Calculated properties

crystal, symmetry, case, method, density of states within about 0.4 eV of the Fermi energy [states/eV per atom]
monoclinic Al6ZnAgHf4, C2/m, +4.5% shear strain between [010] and [100], PBE+rVV10L, 0.562